Computed values

Crystal & Symmetry & Case & Method & Remark & Result \\
\hline
K2NaAlGeS5 & P1 & - & r²SCAN & - & density 2.01 g/cc; formation energy ΔE$_{cp}$ relative to the most competing phases 89 meV/atom; cohesive energy of the solid 3.66 eV/atom \\
Sc$_{2}$BiTe & Pbcm & - & r²SCAN+rVV10 & - & bulk elastic modulus 67 GPa \\
BeB$_{7}$P$_{8}$ & F$\bar{4}$3m & - & r²SCAN & - & bulk elastic modulus 156 GPa \\
bismuth iridate (331) & Fd$\bar{3}$m & - & r²SCAN & - & surface energy γ 1.2 J m-2 \\
NiAu$_{2}$GeO$_{4}$ & P2/m & - & r²SCAN+U & - & theoretical direct band gap 0.32 eV \\
YBi$_{2}$O$_{4}$Cl & P4/mmm & bands: hse06, direction: fastest, kelvin: 300, field: 300, length: 50 & ensemble Monte Carlo (on r²SCAN's valleys corrected by HSE06) & - & peak drift velocity v$_{p}$ of electrons 2.14 10⁷ cm/s; applied field needed to bring electrons to 90% of their highest drift velocity 230 kV/cm; drift velocity of electrons in an electric field of 300 kV/cm 2.14 10⁷ cm/s; mean electron energy ⟨E⟩ (F = 300 kV/cm) 0.492 eV; transient electron drift velocity averaged over the initial 50 nm at 300 kV/cm 2.16 10⁷ cm/s; electron mobility parallel to the electric field (Monte Carlo) 170 cm² V⁻¹ s⁻¹ \\
ZrRu$_{2}$ (11$\bar{2}$2) & P6$_{3}$/mmc & - & r²SCAN & - & surface energy γ 2.5 J m-2 \\
CsHgAlTe3 & P21/c & - & HSE & - & theoretical direct band gap 2.75 eV \\
MgIrB$_{4}$ & Pbam & - & r²SCAN & - & average volume per atom 9 Å^3/atom \\
Ba$_{2}$TaO$_{4}$ & I4/mmm & - & Eliashberg theory (on r²SCAN's linear response, with PBEsol's spin-orbit correction) & - & λ × mean-squared phonon energy from r2SCAN (SOC correction included, if any) 485 meV²; logarithmic average phonon frequency ω$_{log}$ in r2SCAN, including any spin-orbit correction 24.2 meV \\
AgGaSi$_{2}$AsP$_{3}$ & P1 & temperature: 300, grain: 50, mass of: Si, mass: 72.6 & Boltzmann equation in the hybrid HSE06, with Si's mass set to 72.6 & - & orientationally averaged lattice thermal conductivity κ$_{lat}$ with boundary scattering in 50 nm grains and a modified mass for one element (HSE06-BTE, T = 300 K) 4.20 W/(m·K) \\
NaAlSi$_{6}$O(CN$_{2}$)$_{4}$N$_{6}$ (101) & P2$_{1}$ & - & r²SCAN & - & surface energy γ 1.3 J m-2 \\
IrGaSi$_{6}$ (3$\bar{2}$$\bar{1}$2) & R$\bar{3}$ & - & r²SCAN & may be polar & surface energy γ 1.3 J m-2 \\
2H-LiTaS$_{2}$ & P6$_{3}$/mmc & temperature: 300, mass of: Li, mass: 1.0 & Boltzmann equation in the hybrid HSE06, with Li's mass set to 1 & - & wave-like tunneling fraction of κ$_{L}$ at 300 K from the HSE06 Boltzmann transport equation with one element's atomic mass altered 0.00 %; Γ$_{4ph}$/Γ$_{total}$ of heat-carrying modes (300 K, BTE, HSE06, modified mass for one element) 7.0 %; phonon mean free path at 50% cumulative lattice thermal conductivity at 300 K (BTE, HSE06, one element's mass changed) 139.2 nm; a-axis lattice thermal conductivity at 300 K (BTE, HSE06, atomic mass of one element modified) 48.22 W/(m·K); κ$_{L}$ along b at 300 K (BTE, HSE06, one element's mass modified) 48.22 W/(m·K); κ$_{ph}$ parallel to c at 300 K from the Peierls–Boltzmann equation at the HSE06 level, with one element assigned a different mass 7.03 W/(m·K) \\
Sc2Te3 & Fddd & (103) surface & r²SCAN & - & surface energy γ 0.4 J m-2 \\
bismuth pyrotitanate & Ima2 & - & r²SCANh & - & clamped-ion dielectric permittivity ε(∞) 5.87; min. optical phonon freq. (Γ point) 40 cm⁻¹; highest zone-centre vibrational frequency including the LO shift 795 cm⁻¹ \\